Calculated properties

According to PBEsol, monoclinic Cd1 Se2 Te2 Zn3 (space group No. 6) (under biaxial strain of +1.2% in the (001) plane) has a volume per atom of 26.8 Å³/atom. Measurements on unstrained Al1 Sb1 (F-43m) find a band gap of 1.62 eV (300 K). According to r2SCAN, Al1 Sb1 (under biaxial strain of +4.5% in the (111) plane) has a calculated band gap Eg of 0.72 eV. According to PET-MAD-S 1.6 (machine-learned potential), t-ZrO2 has a lowest ω_opt(Γ) (< 0 if imaginary) of 68.07 cm-1. According to GW (G0W0@PBE), trigonal Bi2 Ca1 Mg2 (space group No. 164) has a calculated band gap Eg of 1.15 eV. According to HSE03, cubic Cr2 O4 Zn1 (space group No. 227) (ferromagnetic (001) planes stacked antiferromagnetically) has a net spin moment of 0.00 μ_B/atom. According to PBEsol, Sc2AlN3 (space group P-3m1) (+0.8% uniaxial strain along [0001]) has a mean ε_trans of -0.132 %. At the PBE+D3(BJ) level, triclinic Cu2 S3 Se1 Sn1 Zn1 (space group No. 1) (ordering with P1 symmetry, 42% of pairs unlike) (remark: doubtful: the gap is so narrow that the bands may be crossed or inverted) shows a calculated band gap Eg of 0.08 eV. According to r2SCAN+rVV10, tetragonal Pb1 Se4 Sn1 Zn1 (space group No. 82) has a calculated smallest direct gap of 1.447 eV. According to r2SCAN, monoclinic Pb2 Si3 (space group No. 8) (remark: doubtful: it includes the strain energy of another functional's geometry) has an enthalpy of formation of 0.33 eV atom⁻¹. At the PET-OMat-S (machine-learned potential) level, CsCdF2I (space group Pmmm) (-1% biaxial strain in the (001) plane) shows an E_strain of 0.998 meV per atom and a mean biaxial stress (tension positive) of -0.586 GPa. According to PET-OMAD-S (machine-learned potential), orthorhombic Ba2 Bi1 O6 Ta1 (space group No. 25) (under biaxial strain of +3% in the (001) plane) has a volume per atom of 17.2 Å³/atom. At the HSE06 level, trigonal S7 Se1 Sn3 V1 (space group No. 156) (under biaxial strain of +2% in the (0001) plane) shows a largest single-site spin moment (m_max) of 1.268 μ_B. Measurements on GaAs (cubic, F-43m) find a bulk modulus of 75 GPa. At the PBEsol level, GaAs (space group P63/mmc) shows a bulk modulus K of 82 GPa. According to optB88-vdW, orthorhombic S5 Se1 Sn6 (space group No. 38) (under 1 GPa pressure) has a calculated smallest direct gap of 0.308 eV. At the MACE-MPA-0 (machine-learned potential) level, tetragonal Mo1 N2 Zr1 (space group No. 123) shows a volume per atom of 11.3 Å³/atom. At the PBEsol level, In8N7As (space group R3) shows a volume per atom of 15.5 Å³/atom.